r²SCAN+rVV10 run on amorphous Al38.9Si4.8O32.6N23.6 (remark: a learned potential made the glass) finished: mass per unit volume = 3.087 g/cc, tensile modulus = 188.047 GPa, cation coordination number (mean) = 4.242, bond length averaged over all bonds = 1.829 Å, formation energy relative to the pure elements = -2.344 eV atom⁻¹
r²SCAN+rVV10 run on a-ZrO2–SiO2 (64 mol% ZrO2, 36 mol% SiO2) (remark: a learned potential made the glass) finished: harmonic cV at 100 K = 0.196 kJ/(kg K), harmonic cV at 150 K = 0.308 kJ/(kg K), harmonic cV at 200 K = 0.397 kJ/(kg K), harmonic cV at 250 K = 0.466 kJ/(kg K), harmonic cV at 300 K = 0.518 kJ/(kg K), harmonic cV at 400 K = 0.591 kJ/(kg K)
r²SCAN+rVV10 run on amorphous B55Ca45 oxide (remark: a learned potential made the glass) finished: Cahill minimum lattice thermal conductivity at 300 K = 1.1 W/(m K), Cahill–Pohl κ_min(T → ∞) = 1.3 W/(m K), longitudinal sound speed cL = 6.04 km s⁻¹, transverse sound velocity vt = 3.10 km s⁻¹
r²SCAN run on amorphous Ta69Ti21Zr10 alloy (at.%) (remark: a learned potential made the glass; some cells are partly ordered; this method failed its lab check) finished: total thermal conductivity at 600 K = 10.9 W/(m K)
r²SCAN with HSE06's shift run on a-(La2O3)0.325(HfO2)0.371(ZrO2)0.305 (remark: a learned potential made the glass) finished: calculated Tauc gap = 5.312 eV, refractive index (633 nm) = 2.096
r²SCAN run on a-In2O3-Ga2O3 (molar ratio 54:46) (remark: a learned potential made the glass) finished: low-frequency dielectric constant = 14.407
r²SCAN+rVV10 run on a-(TiO2)0.81(Nb2O5)0.19 (remark: a learned potential made the glass) finished: average Born dynamical charge of niobium = 6.36 e, average Born dynamical charge of oxygen = -2.64 e, average Born dynamical charge of titanium = 5.34 e
r²SCAN+rVV10 run on amorphous Hf73Si27 oxynitride with 48% N (remark: a learned potential made the glass; this method failed its lab check; its conductivities tend to be low) finished: harmonic (Allen-Feldman) thermal conductivity at 600 K = 0.892 W/(m K)